With PBEsol, we obtain for LaCu2Sb2 (space group No. 67) a N(E) within ~0.4 eV of E_F of 0.310 states/eV per atom.

Calculations on zinc-site aluminum in VZn3Ga3 (space group No. 166) (1 out of 12) with HSE06 yield a N(E) within ~0.4 eV of E_F of 0.259 states/eV per atom.

With HISS, we obtain for sulfur-site antimony in 1T-NbS2 (1 out of 18) a N(E) within ~0.4 eV of E_F of 0.353 states/eV per atom.

Calculations on a neutral vacancy on the nitrogen sublattice (next to 3 Hf and 3 Nb) in HfNbN2 (space group No. 187) (48-atom simulation cell) with HSE06 yield a N(E) within ~0.4 eV of E_F of 0.242 states/eV per atom.